First-principles data

When VWTa2C4 (Amm2) is calculated with DFT-r2SCAN, the ΔEf is -0.23 eV/atom.
When W4TaHfC4 (P2/m) is calculated with DFT-r2SCAN, the volume is 12.1 Å3/atom.
When InAsO2 (R-3m) is calculated with DFT (LDA), the lowest Γ-point phonon frequency excluding acoustic modes (imaginary reported as negative) is 101.5 cm^-1.
When BaSrS2O8 (R-3) is calculated with DFT-PBEsol, the C13 is 36.10 GPa, the C33 is 56.33 GPa, the C44 is 34.03 GPa, the νH is 0.301, the longitudinal sound speed in the polycrystalline material is 4.399 km/s and the transverse acoustic velocity vT in polycrystalline form is 2.349 km/s.
When Pt3Pd3GeSi2 (P-62m) is calculated with r²SCAN+SOC, the ΔEf is -0.61 eV/atom.
When MoSnGe2 (Pmc2_1) (fixed SnPbGe2 cell) is calculated with DFT-PBEsol, the lowest Γ-point phonon frequency excluding acoustic modes (imaginary reported as negative) is 26.37 cm^-1.
When indium bismuthide (InBi) (P4/nmm) is calculated with vdW-DF3-opt1, the DOS near EF (about ±0.2 eV) is 0.264 states/eV per atom.
When SnMgP2O8 (C2/m) (-1% isotropic strain within the (100) plane) is calculated with DFT-PBEsol, the volume is 11.3 Å3/atom.